DFT results

Formula; Symmetry; Case; Method; E_vac − E_CBM [eV]
Al₂InP₂As; P3m1; (112̄0)-oriented surface, thickness t = 8.0 Å; LDA; 4.3